Simulation summary

| formula | system | functional | remark | result |
|---|---|---|---|---|
| aqueous cleavage of the Si-O bond of Si(OH)-O at a corner of the prism Si6O9, on the edge between its two triangles, whose other corners bear H (a cluster model of SiO2) by water (helped by H3PO4) | with 3 extra explicit water molecules and 1 M etchant, via an associative route | LC-ωPBE-D3(BJ)/SMD//B3LYP-D4 | this method missed its lab check | free energy of the product complex with respect to the isolated reactants at 25 °C 24.2 kJ mol⁻¹ |
| scission of Si3H8* into SiH3SiH2* and SiH3* on Si-terminated WSi2 (112) in its tetragonal form, precovered with 4.0 N(CH3)2 per nm² | supercell area of 1.24 nm² | harmonic transition-state theory on RPBE//rev-vdW-DF2 | - | common logarithm of the rate constant of the back reaction in s⁻¹ per site, at 300 °C and unit coverages -10.3; log10 γ (reaction probability per gas-phase collision with the surface, no blocking by the layer, 300 °C) -36.6 |
| pristine InP(110) surface | reaction MeOH → OMe* + H* (dissociative adsorption), 1.47 nm² supercell | transition-state theory on r²SCAN+rVV10 | this method missed its lab check on barriers | lg(k/s⁻¹), adsorbed state → TS, at 400 °C 3.1 |
| antipolar orthorhombic (Pbca) Hf0.5Zr0.5O2 with N on 3.12% of the anion sites and F on 3.12% of the anion sites | σ = 0, single SQS configuration, Hf16Zr16O60N2F2 | DFT (LDA) | not checked against measurements | calculated band gap E_g (counting any defect levels) 3.54 eV |